{"formula": "V2MnB2", "sg": "Pnnm", "xc": "GGA-PBE", "net spin moment [Bohr magnetons per atom]": 0.00}
{"formula": "Ni3Pt", "sg": "P-6m2, no. 187", "experiment": "Ni0.75Pt0.25 (alloy): saturation moment per atom = 0.44 μB", "xc": "GGA-PBEsol", "net spin moment [Bohr magnetons per atom]": 0.62}
{"formula": "Ru3Si", "sg": "Fm-3m, no. 225", "xc": "RPBE+SOC", "net spin moment [Bohr magnetons per atom]": 0.43}
{"formula": "Mn3SbO4F3", "sg": "R3, no. 146", "xc": "r²SCAN", "net spin moment [Bohr magnetons per atom]": 0.00}
{"formula": "Cu2MnGaSe4", "sg": "I-4", "xc": "GGA-PBEsol", "net spin moment [Bohr magnetons per atom]": 0.50}
{"formula": "Co3Pd", "sg": "C2/m, no. 12", "case": "-1.5% (001) biaxial strain", "xc": "GGA-PBEsol", "net spin moment [Bohr magnetons per atom]": 1.35}
{"formula": "dhcp cobalt metal", "sg": "P63/mmc, no. 194", "experiment": "Co (close-packed): saturation moment per atom = 1.7 μB", "xc": "GGA-PBE", "net spin moment [Bohr magnetons per atom]": 1.64}
{"formula": "ordered VSe0.75Te1.25", "sg": "P3m1, no. 156", "xc": "rev-vdW-DF2", "net spin moment [Bohr magnetons per atom]": 0.29}
{"formula": "ScCrGe2", "sg": "Cmcm, no. 63", "case": "at the lattice parameters of YCrGe2", "xc": "GGA-PBEsol", "net spin moment [Bohr magnetons per atom]": 0.55}
{"formula": "NbReS4", "sg": "P-6m2, no. 187", "xc": "PBE+D3(BJ)", "net spin moment [Bohr magnetons per atom]": 0.04}
{"formula": "Fe3CoPtNi", "sg": "P4mm, no. 99", "case": "under biaxial strain of +1% in the (001) plane, other dimensions fixed", "xc": "GGA-PBEsol", "net spin moment [Bohr magnetons per atom]": 1.82}
{"formula": "VSe", "sg": "P63/mmc", "xc": "GGA-PBEsol", "net spin moment [Bohr magnetons per atom]": 1.03}